We ran PET-MAD-S 1.6+D3(BJ) (machine-learned potential) on a sheet of InGaSSe [P3m1] (4 layers) and found that its cleavage energy is 0.32 J/m2. We ran r2SCAN+D3(BJ) on a two-dimensional crystal of ordered Hf₀.₅Zr₀.₂₅Ti₀.₂₅NBr [Fmm2] (2-layer) and found that its cleavage energy is 0.26 J/m2. When a two-dimensional crystal of GaIn₂SSe₂ [Cm] (layer number N = 1) is calculated with PBE+D3(BJ), the cleavage energy is 0.29 J/m2. We ran PBE+D3(BJ) on a sheet of WSeTe [R3m] (2 layers) and found that its cleavage energy is 0.66 J/m2. When a two-dimensional crystal of PtS₂ [P3̄m1] (3-layer) is calculated with PBE+D3(BJ), the cleavage energy is 0.61 J/m2. We ran PBE+D3(BJ) on a two-dimensional crystal of CuO₂Sn [P4mm] (2-layer) and found that its cleavage energy is 0.39 J/m2. We ran rev-vdW-DF2 on a two-dimensional crystal of O₂PbSn [P4mm] (2-layer) and found that its cleavage energy is 0.56 J/m2. We ran PET-MAD-S 1.6+D3(BJ) (machine-learned potential) on a two-dimensional crystal of Mo₂S₆W [Cm] (2-layer) and found that its cleavage energy is 0.53 J/m2.